Computed values

formula; symmetry; case; theory; remark; result; lab value
ordered Hf0.5Ti0.5Si; Pmm2; -; r2SCAN; -; average DOS within approximately ±0.4 eV of the Fermi level 0.426 states/eV per atom; -
Sc4AlN5; R-3m; -1.5% uniaxial strain along [11-20], other dimensions held; PET-OMat-S (machine-learned potential); -; "E_strain 3.095 meV atom⁻¹; σ (uniaxial, tension positive) -6.213 GPa"; -
NbAs; I4_1md; +2% isotropic strain within the (001) plane; PET-OMAD-S (machine-learned potential); -; "E_strain 11.60 meV atom⁻¹; direction-averaged in-plane stress σ_ip (positive for tension) 5.373 GPa"; -
Ga2B4N3P3; Cm; -; r2SCAN; -; theoretical energy gap 0.0 eV; -
YScAlN3; P3m1; -; MACE-MPA-0 (machine-learned potential); without LO-TO splitting; highest phonon wavenumber at q = 0 (without LO–TO splitting) 653 cm^-1; -
ordered In0.5Ga0.5Sb; P3m1; -; PBE; -; atomic volume 33 Å3/atom; -
bcc Fe; Im-3m; +4.5% isotropic strain within the (111) plane; WC; -; "average DOS within approximately ±0.2 eV of the Fermi level 0.908 states/eV per atom; average Fermi velocity 4.076 10⁵ m/s; spin polarization near E_F 40.58 %; largest atomic spin magnetic moment 2.212 μ_B"; unstrained Fe (α, Im-3m): ordered moment 2.175 μB (for Fe, 300 K, spin moment)
Sn4SSe5Te2; P3m1; +1% isotropic strain within the (0001) plane; PBE+D3(BJ); -; ε_zz (z normal to the (0001) plane) -1.036 %; -
ScHf2Nb; Pmm2; +0.75% isotropic strain within the (001) plane; MACE-MPA-0 (machine-learned potential); -; "E_strain 1.228 meV atom⁻¹; direction-averaged in-plane stress σ_ip (positive for tension) 1.235 GPa"; -
InGa3Te4; P3m1; -; PET-OMat-S+D3(BJ) (machine-learned potential); -; "c44 11.52 GPa; ν_H 0.253"; -
D022 TaAl3; -; -1% axial strain in the [110] direction; EAM (force field); without LO-TO splitting; highest phonon wavenumber at q = 0 (without LO–TO splitting) 290 cm^-1; -
SnTiS3Se; P3m1; at 6 gigapascals; PBE+D3(BJ); -; "lattice constant a 3.429 Å; c 10.96 Å; ρ 5.083 g/cc; mean nearest-neighbor separation 2.510 Å; average distance from the Ti site to its 6 nearest neighbors 2.482 Å"; -
Sc2InN3; Immm; uniaxially strained by -3.6% along [100], zero transverse strain; HSE06; -; theoretical energy gap 2.1 eV; -
C; -; isolated sheet, uniaxial Δa/a_0 = -3%, with a the shortest lattice vector; LDA; without LO-TO splitting; highest phonon wavenumber at q = 0 (without LO–TO splitting) 1683 cm^-1; -
TiSiO4; Cmmm; -; PET-OMat-S (machine-learned potential); -; wavenumber of the lowest-lying optical phonon at the Brillouin zone centre (negative if imaginary) 90.93 cm^-1; -
TaNb2VO10; Pm; -2.25% biaxial strain in the (001) plane; PBEsol; -; "lattice constant a 3.836 Å; unit-cell edge length b 3.687 Å; c 12.90 Å; ρ 5.258 g/cc; mean nearest-neighbor separation 1.832 Å; minimum first-shell distance around V 1.611 Å"; -